Computed values

According to optB88-vdW//r2SCAN+rVV10, an inhibitor layer of acetic acid (bound by AcOH → C2H3O2* + ½ H2) on bare copper(111) (1.48 nm² supercell) (remark: r2SCAN+rVV10 missed its lab check on layers' densities and losses) has an areal density at saturation (limit: no sites left, or further molecules bound more than 0.5 eV less strongly than the first) of 6.7 molecules per nm².
At the r2SCAN+rVV10 level, an inhibitor layer of CF3COOH (bound by CF3COOH → C2O2F3* + ½ H2) on bare ruthenium(0001) (1.57 nm² supercell) (remark: this method missed its lab check on layers' densities and losses) shows an areal density at saturation (limit: no sites left, or further molecules bound more than 1.1 eV less strongly than the first) of 6.3 molecules per nm².
According to ωB97M-V//r2SCAN+rVV10, an inhibitor layer of p-toluidine (bound by toluidine + OH* → C7H8N* + H2O) on amorphous SiO2 with 4.1 OH per nm² (1.45 nm² cell) (remark: r2SCAN+rVV10 missed its lab check on layers' densities and losses; one patch of a glass that a learned potential made; the full layer is unfavourable at 200 °C and 100 Pa; the slab has a lower form; this layer may not form) has an areal density at saturation (limit: no sites left, or further molecules bound more than 0.5 eV less strongly than the first) of 3.4 molecules per nm².
At the r2SCAN+rVV10 level, an inhibitor layer of trimethoxy(phenyl)silane (bound by SiPh(OMe)3 → SiC8H11O2* + CH3O*) on bare TiN(100) (1.78 nm² cell) (remark: this method missed its lab check on layers' densities and losses; the full layer's count is a toss-up) shows an areal density at saturation (limit: no sites left, or further molecules bound more than 0.5 eV less strongly than the first) of 1.7 molecules per nm².
According to r2SCAN+rVV10, an inhibitor layer of (dimethylamino)dimethyl(octyl)silane (bound by SiMe2(nOct)(NMe2) → SiC12H28N* + ½ H2) on bare molybdenum(110) (1.54 nm² supercell) (remark: this method missed its lab check on layers' densities and losses) has an areal density at saturation (limit: no sites left, or further molecules bound more than 1.7 eV less strongly than the first) of 2.6 molecules per nm².
At the optB88-vdW//r2SCAN+rVV10 level, an inhibitor layer of hexafluoroacetylacetone (enol) (bound by Hhfac + OH* → C5HO2F6* + H2O) on non-crystalline Al2O3 with 7.2 surface OH groups per square nanometer (1.11 nm² supercell) (remark: r2SCAN+rVV10 missed its lab check on layers' densities and losses; one patch of a glass that a learned potential made; the slab has a lower form) shows an areal density at saturation (limit: no sites left, or further molecules bound more than 1.0 eV less strongly than the first) of 2.7 molecules per nm².
According to rev-vdW-DF2//r2SCAN+rVV10, an inhibitor layer of methanesulfonic acid (bound by MeSO3H + OH* → CH3SO3* + H2O) on non-crystalline HfO2 with 6.7 surface OH groups per square nanometer (1.19 nm² supercell) (remark: r2SCAN+rVV10 missed its lab check on layers' densities and losses; one patch of a glass that a learned potential made) has an areal density at saturation (limit: no sites left, or further molecules bound more than 1.2 eV less strongly than the first) of 4.2 molecules per nm².
According to r2SCAN+rVV10, an inhibitor layer of aniline (bound by aniline + OH* → C6H6N* + H2O) on non-crystalline TiO2 with 4.1 surface OH groups per square nanometer (1.46 nm² supercell) (remark: this method missed its lab check on layers' densities and losses; one patch of a glass that a learned potential made; the full layer is unfavourable at 200 °C and 100 Pa) has an areal density at saturation (limit: no sites left, or further molecules bound more than 0.5 eV less strongly than the first) of 2.7 molecules per nm².
According to rev-vdW-DF2//r2SCAN+rVV10, an inhibitor layer of acetic acid (bound by AcOH → C2H3O2* + ½ H2) on bare tungsten(110) (1.48 nm² supercell) (remark: r2SCAN+rVV10 missed its lab check on layers' densities and losses) has an areal density at saturation (limit: no sites left, or further molecules bound more than 1.6 eV less strongly than the first) of 6.7 molecules per nm².
According to ωB97M-V//r2SCAN+rVV10, an inhibitor layer of pinacolborane (bound by HBpin + H* → BC6H12O2* + H2) on amorphous Si3N4 with 4.3 NH2 and 4.3 NH per 100 Å² of surface (1.16 nm² supercell) (remark: r2SCAN+rVV10 missed its lab check on layers' densities and losses; one patch of a glass that a learned potential made; the slab has a lower form) has an areal density at saturation (limit: no sites left, or further molecules bound more than 0.5 eV less strongly than the first) of 2.6 molecules per nm².